Q: What does MACE-MPA-0 (machine-learned potential) give for Ni$_{3}$SnN in Pm$\bar{3}$m (biaxial ε$_{∥}$ = -1.5%, (111) plane)?
A: The strain energy per atom is 2.774 meV/atom and the average in-plane stress (tensile positive) is -2.620 GPa.

Task: estimate the GGA-PBEsol result for NaAcSbH in P$\bar{6}$m2 (uniaxial ε_[0001] = +2%, ε$_{⊥}$ = 0).
Answer: strain energy per atom 2.475 meV/atom and uniaxial normal stress (compression negative) 1.704 GPa